First-principles data

According to PW6B95-D3(BJ)//ωB97X-D3(BJ), the pre-reaction complex of the gas-phase ligand exchange TaH3Cl2 + AlH3 → TaH4Cl + AlH2Cl (singlet) (remark: not checked against measurements) has a ΔH_298 with respect to the isolated reactants of -158.5 kJ/mol. According to r2SCAN-D4//ωB97X-D3(BJ), the product-side complex on the gas-phase ligand-exchange pathway from WH2F4 + SiH4 to WH3F3 + SiH3F (singlet) (remark: not checked against measurements) has a ΔH_298 with respect to the isolated reactants of -60.6 kJ/mol.